Cd<sub>2</sub>SnHgS<sub>2</sub>Te<sub>2</sub> (Cm) by PET-OMat-S (machine-learned potential) (remark: doubtful: the cell and its end members may not have kept one structure) → energy of mixing from CdHgSTe and CdSnSTe in the Cm structure 24.98 meV/atom